Calculated properties

Task: estimate the WC result for neutral interstitial oxygen (O_i) in LiMnO2 [No. 70] (32-atom supercell).
Answer: theoretical widest band gap in the vicinity of the Fermi level 0.955 eV and theoretical ε(lowest unoccupied) − ε(highest occupied) 0.955 eV

Task: estimate the LMBJ result for a strontium atom occupying a sodium lattice site (SrNa) in H6Na2O6Pt [No. 147] (25% Sr doping).
Answer: theoretical widest band gap in the vicinity of the Fermi level 2.718 eV and theoretical ε(lowest unoccupied) − ε(highest occupied) 0.000 eV

Q: What does PBE0-1/3 give for a nitrogen atom occupying an oxygen lattice site (NO) (next to 2 Ni and 1 Te) in NiO4Te [No. 14] (substituted fraction x = 1/24)?
A: The theoretical widest band gap in the vicinity of the Fermi level is 4.208 eV, the theoretical ε(lowest unoccupied) − ε(highest occupied) is 4.208 eV, the cell spin magnetic moment is 1 μB and the max. atomic spin moment ms is 1.789 μB.

Q: What does r2SCAN0 give for neutral interstitial magnesium (Mg_i) in Cd5MgS2Te4 [No. 8] (24-atom supercell)?
A: The theoretical widest band gap in the vicinity of the Fermi level is 1.954 eV and the theoretical ε(lowest unoccupied) − ε(highest occupied) is 1.954 eV.